Computed values

Calculations on CdZn₃GeO₆ (R3m) with r2SCAN+D3(BJ) yield a V/N of 11.7 Å³/atom.
Calculations on NaTlFe2S4 (C2) with PET-OMat-S (machine-learned potential) (remark: without LO-TO splitting) yield a maximum zone-center phonon frequency (no LO-TO splitting) of 425 cm^-1.
Calculations on Ti₃Rh₂NiGaAl₂ (Amm2) with HSE06 yield a V/N of 14.5 Å³/atom.
With PBEsol, we obtain for NaCd₂InSe₄ (I4̄2m) an elastic constant C33 of 44.71 GPa, an elastic constant C44 of 15.62 GPa, a Γ-point frequency of the computational cell's topmost phonon branch of 208.0 cm^-1, a νH of 0.379, a speed of sound (longitudinal, polycrystalline) of 3.366 km s⁻¹ and a polycrystalline transverse sound velocity of 1.487 km s⁻¹.